Calculations on HfTi3O8 (P-4m2, No. 115) with SevenNet-0 (machine-learned potential) yield a heat of formation of -3.1 eV atom⁻¹.
Calculations on BaCrSb2 (I4/mmm, No. 139) (pressure: 4.5 GPa) with CHGNet 0.3.0 (machine-learned potential) yield a mean atomic volume of 27 Å^3/atom.
With GGA-PBE, we obtain for HfCr2Ta3N6 (Pmm2, No. 25) an electronic DOS in a window of about ±0.4 eV centered on the Fermi energy of 0.409 states/eV per atom, a near-EF spin polarization of 7.99 % and a maximum local spin moment of 2.375 μ_B.
Experiment gives K2SnCl6 (Fm-3m) a formation enthalpy of -1477 kJ/mol (298 K). With GGA-PBE, we obtain for monoclinic K2SnCl6 a heat of formation of -1.5 eV atom⁻¹.